compound & space group & case & functional & remark & result \\
\hline
C4H10N2O4 & No. 19 & biaxially strained by -1% in the (001) plane & EV93 & - & harmonic average of the effective mass of holes over crystal directions 5.289 mₑ \\
Ti-Nb-Co compound Ti2Nb3Co5 & No. 123 & - & DFT (r2SCAN) & - & volume 13.4 Å³/atom \\
C10H12As2O4 & No. 2 & - & DSH & - & calculated bandgap energy 6.70 eV \\
CsRbNa2SeS & No. 38 & - & HSEsol & doubtful: it includes the strain energy of another functional's geometry & relative energy E_rel (reference: Imm2 ordering) -0.768 meV per atom \\
K3TaSeTe3 & No. 160 & - & MVS & - & harmonic average of the effective mass of holes over crystal directions 0.690 mₑ \\
U3O8 & P-31m & - & HSE12s & - & magnetization M 0.18 μB per atom \\
AgSnTlS3 (silver tin thallium sulfide) & No. 63 & - & HSEsol & - & calculated bandgap energy 0.91 eV \\
Ti2NbVSi4 (titanium niobium vanadium silicide) & No. 47 & - & PBEsol+SOC & - & mean density of states in a window of roughly ±0.2 eV centred on EF 0.564 states/eV per atom \\